Computed values

crystal	system	theory	remark	ΔE_B(In 1s, initial state) with respect to the pristine-film In average [eV]	defect-induced initial-state shift in the In 1s binding energy of the same atom [eV]
amorphous In-Ga oxide (In:Ga = 3:1)	In atom (bonded to 6 O; 3.88 Å from the defect) at an O vacancy holding one H (charge -1; as H on metal; the missing O was bonded to 4 In; nearest metals In at 2.0 Å, In at 2.3 Å, In at 2.3 Å, In at 2.3 Å and In at 3.6 Å)	r²SCAN	not checked against measurements; a learned potential made the glass; it may ionize in a larger cell; metals trap two of the electrons, and in HSE06 such forms are almost never as stable as charge +1; without the cell's charged background, about 0.2 eV higher per unit of positive charge; with the core hole its sign may differ	-0.15	-0.24
In-Zn-O in the amorphous phase (In:Zn at. ratio 5:1)	In atom (bonded to 6 O; 3.09 Å from the defect) at interstitial H (charge -1; as a hydroxyl; nearest metals Zn at 2.5 Å, In at 2.6 Å, In at 2.6 Å, In at 2.7 Å and In at 3.1 Å)	r²SCAN	not checked against measurements; a learned potential made the glass; it may ionize in a larger cell; metals trap two of the electrons, and in HSE06 such forms are almost never as stable as charge +1; includes a lasting rearrangement of the glass; without the cell's charged background, about 0.2 eV higher per unit of positive charge; with the core hole its sign may differ	0.42	0.03
low-density amorphous InGaZnO4 (5.53 g/cm³)	In atom (bonded to 6 O; 3.23 Å from the defect) at interstitial H (charge +1; as a hydroxyl; nearest metals In at 2.5 Å, In at 2.6 Å, Ga at 2.9 Å, In at 3.2 Å and In at 3.5 Å)	r²SCAN	not checked against measurements; a learned potential made the glass; without the cell's charged background, about 0.2 eV higher per unit of positive charge; with the core hole its sign may differ	-0.04	0.08
amorphous In-Zn oxide (In:Zn = 2:1)	In atom (neighbours O at 2.07, 2.07, 2.08, 2.13 and 2.23 Å; nearest metal Zn at 3.25 Å; 2.8 Å from the defect) at interstitial H (charge +1; as a hydroxyl; nearest metals Zn at 2.3 Å, In at 2.6 Å, In at 2.7 Å, In at 2.8 Å and In at 3.0 Å)	r²SCAN	not checked against measurements; a learned potential made the glass; without the cell's charged background, about 0.2 eV higher per unit of positive charge; with the core hole its sign may differ	-0.18	0.39